Calculated properties

1. Ti₃FeCoZn (I4/mmm, tetragonal): r²SCAN (remark: doubtful) ρ_calc 6.387 g/cm³, mean nearest-neighbour distance 2.598 angstrom, unit-cell edge length a 4.292 angstrom, c lattice constant 18.27 angstrom, Fe–neighbour distance averaged over the 8 closest atoms 2.594 angstrom, Co–neighbour distance averaged over the 8 closest atoms 2.594 angstrom
2. HfTe3Se (Ama2): r²SCAN ρ_calc 6.963 g/cm³, mean nearest-neighbour distance 2.804 angstrom, unit-cell edge length a 7.248 angstrom, cell parameter along the b axis 9.399 angstrom, c lattice constant 8.966 angstrom, Te–neighbour distance averaged over the 3 closest atoms 2.931 angstrom
3. Cs₂AgPbBrCl₅ (I4, tetragonal): GGA-PBEsol ρ_calc 4.558 g/cm³, mean nearest-neighbour distance 2.841 angstrom, unit-cell edge length a 7.506 angstrom, c lattice constant 10.84 angstrom, Cl–neighbour distance averaged over the 2 closest atoms 2.654 angstrom, Br–neighbour distance averaged over the 2 closest atoms 2.768 angstrom
4. LaYMo2N6 (Pm): HSE06 ρ_calc 5.238 g/cm³, mean nearest-neighbour distance 1.948 angstrom, unit-cell edge length a 5.650 angstrom, cell parameter along the b axis 3.765 angstrom, c lattice constant 7.926 angstrom, conventional unit cell angle β 108.7 deg
5. BaPbCu₂Te₄ (Imma, orthorhombic): r²SCAN ρ_calc 6.724 g/cm³, mean nearest-neighbour distance 2.776 angstrom, unit-cell edge length a 6.836 angstrom, cell parameter along the b axis 6.846 angstrom, c lattice constant 20.73 angstrom, Ba–neighbour distance averaged over the 14 closest atoms 3.751 angstrom
6. WCoRh (Imm2): r²SCAN ρ_calc 14.17 g/cm³, mean nearest-neighbour distance 2.642 angstrom, Rh–neighbour distance averaged over the 12 closest atoms 2.675 angstrom
7. Tl₃Sb₂AsTe₆ (C2/m, monoclinic): r²SCAN ρ_calc 7.089 g/cm³, mean nearest-neighbour distance 3.078 angstrom, unit-cell edge length a 7.626 angstrom, cell parameter along the b axis 13.19 angstrom, c lattice constant 8.299 angstrom, conventional unit cell angle β 107.8 deg
8. MoBr2Cl2 (C2/m): r2SCAN+rVV10 ρ_calc 4.323 g/cm³, mean nearest-neighbour distance 2.409 angstrom, unit-cell edge length a 12.15 angstrom, cell parameter along the b axis 6.842 angstrom, c lattice constant 7.990 angstrom, conventional unit cell angle β 130.9 deg
9. BaCaSnAsP (Cmc21): HSE06 ρ_calc 4.522 g/cm³, mean nearest-neighbour distance 2.838 angstrom, unit-cell edge length a 4.064 angstrom, cell parameter along the b axis 17.65 angstrom, c lattice constant 8.232 angstrom, As–neighbour distance averaged over the 3 closest atoms 2.865 angstrom
10. Hf3Mn3GaSb2 (P-62m): GGA-PBEsol ρ_calc 10.28 g/cm³, mean nearest-neighbour distance 2.690 angstrom, unit-cell edge length a 7.609 angstrom, c lattice constant 3.266 angstrom, Mn–neighbour distance averaged over the 11 closest atoms 2.981 angstrom
11. BaPbMgF₆ (Cmcm, orthorhombic): HSE06 ρ_calc 6.163 g/cm³, mean nearest-neighbour distance 2.193 angstrom, unit-cell edge length a 5.620 angstrom, cell parameter along the b axis 16.49 angstrom, c lattice constant 5.616 angstrom, Ba–neighbour distance averaged over the 12 closest atoms 2.864 angstrom
12. As₂Te₂S (C2/m, monoclinic): r2SCAN+D3(BJ) ρ_calc 5.554 g/cm³, mean nearest-neighbour distance 2.604 angstrom, unit-cell edge length a 13.79 angstrom, cell parameter along the b axis 3.855 angstrom, c lattice constant 9.890 angstrom, conventional unit cell angle β 95.94 deg
13. Ti₂F₃I₃ (Amm2, orthorhombic): r2SCAN+D3(BJ) ρ_calc 4.033 g/cm³, mean nearest-neighbour distance 2.291 angstrom, unit-cell edge length a 5.459 angstrom, c lattice constant 8.154 angstrom, I–neighbour distance averaged over the 2 closest atoms 2.743 angstrom
14. Pb₄SeTeS₂ (Cmmm, orthorhombic): r²SCAN ρ_calc 7.728 g/cm³, mean nearest-neighbour distance 3.059 angstrom, unit-cell edge length a 8.739 angstrom, cell parameter along the b axis 12.37 angstrom, c lattice constant 4.372 angstrom, Te–neighbour distance averaged over the 6 closest atoms 3.156 angstrom
15. Sb₂Si₂O₇ (C2/m, monoclinic): HSE06 ρ_calc 4.561 g/cm³, mean nearest-neighbour distance 1.720 angstrom, unit-cell edge length a 6.930 angstrom, cell parameter along the b axis 9.557 angstrom, c lattice constant 4.579 angstrom, conventional unit cell angle β 98.74 deg
16. Ge₂SbAsF₁₀ (P1, triclinic): r2SCAN+rVV10 ρ_calc 4.152 g/cm³, mean nearest-neighbour distance 1.877 angstrom, cell parameter along the b axis 6.367 angstrom, c lattice constant 7.089 angstrom, Sb–neighbour distance averaged over the 5 closest atoms 2.178 angstrom, As–neighbour distance averaged over the 5 closest atoms 2.027 angstrom
17. NdIrInAl₂Ga₂ (P4̄m2, tetragonal): GGA-PBEsol ρ_calc 8.029 g/cm³, mean nearest-neighbour distance 2.692 angstrom, Ga–neighbour distance averaged over the 3 closest atoms 2.604 angstrom, Al–neighbour distance averaged over the 3 closest atoms 2.570 angstrom
18. InGaB₂As₃Sb (P1, triclinic): r²SCAN ρ_calc 5.650 g/cm³, mean nearest-neighbour distance 2.232 angstrom, unit-cell edge length a 6.650 angstrom, cell parameter along the b axis 7.561 angstrom, c lattice constant 7.808 angstrom, In–neighbour distance averaged over the 4 closest atoms 2.610 angstrom
19. Nb₂Co₅Ir (I4/mmm, tetragonal): r²SCAN ρ_calc 11.32 g/cm³, mean nearest-neighbour distance 2.589 angstrom, unit-cell edge length a 5.201 angstrom, c lattice constant 7.292 angstrom, Ir–neighbour distance averaged over the 12 closest atoms 2.593 angstrom, Co–neighbour distance averaged over the 12 closest atoms 2.593 angstrom
20. CuAgIn2Te4 (Pm): r²SCAN ρ_calc 5.854 g/cm³, mean nearest-neighbour distance 2.683 angstrom, Ag–neighbour distance averaged over the 4 closest atoms 2.780 angstrom, Cu–neighbour distance averaged over the 4 closest atoms 2.598 angstrom
21. CaSn₂BiSb (P2₁/m, monoclinic): GGA-PBEsol ρ_calc 7.287 g/cm³, mean nearest-neighbour distance 3.231 angstrom, Bi–neighbour distance averaged over the 12 closest atoms 3.494 angstrom, Sb–neighbour distance averaged over the 12 closest atoms 3.437 angstrom
22. AlGaS₂Se (Cc, monoclinic): r²SCAN ρ_calc 3.227 g/cm³, mean nearest-neighbour distance 2.293 angstrom, unit-cell edge length a 9.724 angstrom, cell parameter along the b axis 9.718 angstrom, c lattice constant 7.122 angstrom, conventional unit cell angle β 132.8 deg
23. InGaAl₈P₈Sb₂ (C2, monoclinic): r²SCAN ρ_calc 3.292 g/cm³, mean nearest-neighbour distance 2.417 angstrom, unit-cell edge length a 5.652 angstrom, cell parameter along the b axis 28.16 angstrom, c lattice constant 5.651 angstrom, conventional unit cell angle β 90.14 deg
24. Y₂ScH₃I₆ (Cm, monoclinic): r2SCAN+D3(BJ) ρ_calc 5.322 g/cm³, mean nearest-neighbour distance 2.620 angstrom, unit-cell edge length a 6.795 angstrom, cell parameter along the b axis 11.77 angstrom, c lattice constant 8.028 angstrom, conventional unit cell angle β 106.4 deg
25. AgAuHgO₄ (P1̄, triclinic): r²SCAN ρ_calc 10.31 g/cm³, mean nearest-neighbour distance 2.059 angstrom, unit-cell edge length a 5.992 angstrom, cell parameter along the b axis 5.997 angstrom, c lattice constant 6.621 angstrom, Ag–neighbour distance averaged over the 4 closest atoms 2.011 angstrom
26. In₂Al₂Te₅S (Cm, monoclinic): r2SCAN+D3(BJ) ρ_calc 5.129 g/cm³, mean nearest-neighbour distance 2.601 angstrom, unit-cell edge length a 21.89 angstrom, cell parameter along the b axis 4.109 angstrom, c lattice constant 6.884 angstrom, conventional unit cell angle β 94.26 deg
27. TiNbPd₁₄ (Cmmm, orthorhombic): r²SCAN ρ_calc 11.29 g/cm³, mean nearest-neighbour distance 2.733 angstrom, unit-cell edge length a 5.553 angstrom, cell parameter along the b axis 15.56 angstrom, c lattice constant 5.554 angstrom, Ti–neighbour distance averaged over the 12 closest atoms 2.737 angstrom
28. Ba₃In₂Bi₂Sb₂ (Cm, monoclinic): r²SCAN ρ_calc 6.301 g/cm³, mean nearest-neighbour distance 3.155 angstrom, unit-cell edge length a 17.90 angstrom, cell parameter along the b axis 4.843 angstrom, c lattice constant 8.364 angstrom, conventional unit cell angle β 108.7 deg
29. Zr₂Ru₃NiGe₃ (Amm2, orthorhombic): r²SCAN ρ_calc 9.024 g/cm³, mean nearest-neighbour distance 2.546 angstrom, unit-cell edge length a 3.683 angstrom, cell parameter along the b axis 11.20 angstrom, c lattice constant 6.801 angstrom, Ge–neighbour distance averaged over the 9 closest atoms 2.635 angstrom
30. Ta3TiMo2Pt2 (I4mm): r²SCAN ρ_calc 14.83 g/cm³, mean nearest-neighbour distance 2.758 angstrom, unit-cell edge length a 4.602 angstrom, c lattice constant 12.40 angstrom, Ti–neighbour distance averaged over the 14 closest atoms 2.954 angstrom, Ta–neighbour distance averaged over the 14 closest atoms 2.959 angstrom
31. RuPb₂ (P4₂/mnm, tetragonal): r²SCAN ρ_calc 10.93 g/cm³, mean nearest-neighbour distance 2.679 angstrom, Pb–neighbour distance averaged over the 6 closest atoms 3.126 angstrom
32. Li₃AgHg₂Si₂Se₈ (P1, triclinic): GGA-PBEsol ρ_calc 5.244 g/cm³, mean nearest-neighbour distance 2.387 angstrom, unit-cell edge length a 6.745 angstrom, cell parameter along the b axis 7.126 angstrom, c lattice constant 8.024 angstrom, Li–neighbour distance averaged over the 4 closest atoms 2.521 angstrom